Calculated properties

crystal	case	method	remark	d_min(N–N) [angstrom]	maximum bond distance r_max(N–N) [angstrom]	N(adsorbate)-Hf(surface) bond distance [angstrom]	vertical offset Δz from the highest non-H atom of the pre-adsorption surface [angstrom]
fluorinated m-HfO₂(1̄11) slab with 18.3 F atoms per nm² of surface	N atom (bonded to 2 N, and to Hf of the surface) of intact adsorbed benzotriazole, surface concentration Γ = 0.76 nm⁻²	r²SCAN+rVV10	the surface is metastable, as it has a lower form; a bond of the surface opens	1.30	1.32	2.55	-0.2